With LDA, we obtain for Al1 As1 Ga1 N1 (P3m1, no. 156) an atomic volume of 15.9 Å³/atom.
Experiment gives MgSe (Fm-3m) a = 5.462 Å (rock salt) and a density of 4.2 g/cm³ (rock salt). With PBE, we obtain for NaCl-type MgSe a lattice parameter a of 5.504 angstrom, a theoretical density of 4.114 g/cm^3, an avg. NN distance rNN of 2.752 angstrom and a min. internuclear distance of 2.752 angstrom.